Formula  Space group  Functional  Result
ZnRu<sub>3</sub>Ta<sub>2</sub>  P4/mmm, tetragonal  r2SCAN meta-GGA  electron occupation of the 5d subshell per tantalum atom 3.8; centre of gravity of the occupied Ta 5d states with respect to the Fermi energy -3.86 eV; electron occupation of the 4d subshell per ruthenium atom 7.4; centre of gravity of the occupied Ru 4d states with respect to the Fermi energy -3.30 eV; electron occupation of the 3d subshell per zinc atom 10; centre of gravity of the occupied Zn 3d states with respect to the Fermi energy -7.48 eV
ZnNiV  I4mm, tetragonal  r2SCAN meta-GGA  NN Ni–Zn separation 2.52 Å; NN V–Ni separation 2.53 Å
Bi<sub>2</sub>SeS<sub>2</sub>  Immm, orthorhombic  r2SCAN+rVV10 shifted to the HSE06 gap  refractive index n along [100] at λ = 589 nm 5.61; refractive index at 589 nm for light polarized along b 4.20; refractive index along the c axis at 589 nm 4.79
In<sub>2</sub>SrSe<sub>4</sub>  Cccm, orthorhombic  r2SCAN+rVV10  m<sub>e</sub>*[100] 0.19 m0; electron m* (∥ c) 0.56 m0; electron effective mass along b 0.97 m0